DFT results

crystal & case & functional & remark & d(O–Al) [Å] & O–Si bond length to the adsorbate [Å] \\
\hline
OH-terminated AlN(0001) with H$_{2}$O replacing OH on one in four of the top Al atoms & surface O atom (bonded to Al, and to Si of the adsorbate; level with the adsorbate-free surface's top heavy atom) beside intact adsorbed SiH2Cl2, at a coverage of 1.00/nm² & r2SCAN+rVV10 & the slab has an unscreened polarization field; the surface is metastable, as it has a lower form; at best metastable, as a reacted form is lower; a bond of the surface opens & 1.73 & 1.63 \\